Simulation summary

## Co2Ni5 in Immm, +1% uniaxial strain along [100]
MEAM (force field) results
E_strained − E_unstrained: 0.809 meV atom⁻¹
σ (uniaxial, tension positive): 2.336 GPa

## AlGaNAs in P3m1, trigonal, +2% biaxial (0001) strain at constant perpendicular cell length
SevenNet-l3i5 (machine-learned potential) results
E_strained − E_unstrained: 6.886 meV atom⁻¹
mean biaxial stress (tension positive): 3.143 GPa

## SiO2 in I-4m2, tetragonal, +1.5% biaxial (100) strain at constant perpendicular cell length
non-SCC DFTB (tight binding) results
E_strained − E_unstrained: 4.669 meV atom⁻¹
mean biaxial stress (tension positive): 2.463 GPa

## Co6YCeB4 in P6/mmm, hexagonal, biaxially strained by -1.5% in the (0001) plane
PBEsol results
remark: doubtful
E_strained − E_unstrained: 5.612 meV atom⁻¹

## Zn2NiO3 in P-3m1, -1% biaxial strain in the (0001) plane
rigid-ion Morse (force field) results
E_strained − E_unstrained: 2.305 meV atom⁻¹
mean biaxial stress (tension positive): -4.131 GPa

## Ni2CoFe in Pmma, orthorhombic, biaxially strained by -0.8% in the (001) plane
MACE-MPA-0 (machine-learned potential) results
E_strained − E_unstrained: 1.701 meV atom⁻¹
mean biaxial stress (tension positive): -3.079 GPa

## MoTe2, sheet, +3.6% biaxial strain in its plane
PBEsol results
E_strained − E_unstrained: 28.83 meV atom⁻¹
average in-plane stress σ_2D (+ tensile, − compressive): 3.473 N/m

## ordered Zn0.5Cd0.5O in Cm, monoclinic, biaxially strained by +1% in the (010) plane
PBE results
E_strained − E_unstrained: 1.168 meV atom⁻¹
mean biaxial stress (tension positive): 1.399 GPa

## ordered Hf0.75Ti0.25N in I4/mmm, tetragonal, biaxially strained by +1.2% in the (001) plane
PET-MAD-S 1.6 (machine-learned potential) results
E_strained − E_unstrained: 5.672 meV atom⁻¹
mean biaxial stress (tension positive): 6.558 GPa

## GeTi3O8 in P312, trigonal, -4.5% uniaxial strain parallel to [0001]
LDA results
E_strained − E_unstrained: 10.28 meV atom⁻¹
σ (uniaxial, tension positive): -2.935 GPa

## AlGaMn4B4 in C2/m, monoclinic, biaxially strained by +0.5% in the (010) plane
CHGNet 0.3.0 (machine-learned potential) results
E_strained − E_unstrained: 0.357 meV atom⁻¹
mean biaxial stress (tension positive): 1.162 GPa

## WMo in Cmme, +1.5% biaxial strain in the (001) plane
EAM (force field) results
E_strained − E_unstrained: 10.71 meV atom⁻¹
mean biaxial stress (tension positive): 7.043 GPa